{"formula": "cubic Ba₂AlTaO₆ (barium aluminum tantalate)", "sg": "Fm-3m, No. 225", "xc": "r²SCAN", "remark": "without LO-TO splitting", "highest phonon wavenumber at q = 0 (without LO–TO splitting) [cm^-1]": 782}